Calculated properties

We ran MACE-MPA-0 (machine-learned potential) on the NiSbS (001) surface (P213) (6.0 Å slab) and found that its surface energy is 0.5 J/m2.
When AlGa5As4Sb2 (P1) is calculated with r2SCANh, the computed band gap is 1.2 eV.